Simulation summary

compound  symmetry  case  theory  remark  ionization energy [eV]
K4AgCl5(100) surface  No. 79  film 14.3 angstroms in thickness  PBEsol  -  5.01
CsH2N(110) surface  No. 11  film 9.6 angstroms in thickness  SCAN  -  2.99
Ge3As2P  C2/m  sheet, 1 layer  vdW-DF2  -  5.73
InGa4As3Sb2(11-20) surface  No. 160  film 6.3 angstroms in thickness  r²SCAN  -  5.06
InRhBr6  C2  sheet, 2 layers  vdW-DF-cx  -  6.40
Cd4ZnSe2Te3(010) surface  No. 44  film 6.6 angstroms in thickness  BEEF-vdW  -  5.48
AsS2  No. 5  2D slab, 2L  r2SCAN+D3(BJ)-ATM  doubtful: the cells may differ in a second way, such as a distortion that only some of them made, so their differences needn't come from the stated change  5.75
Ge4SSe3  P21/m  sheet, 2 layers  HSE06  -  5.11
CdC4N2H4Cl2(100) surface  No. 12  film 17.3 angstroms in thickness  r2SCAN+SOC  -  6.74
SnNb2O6(001) surface  No. 15  film 5.6 angstroms in thickness  optPBE-vdW  doubtful: the cells may differ in a second way, such as a distortion that only some of them made, so their differences needn't come from the stated change  7.20
Rb2MnHgCl6  R-3  (10-10) surface, 8.4 Å film  PBEsol  not the ground state  4.97
LaAuO(101) surface  No. 129  film 3.5 angstroms in thickness  HSE12s  -  3.84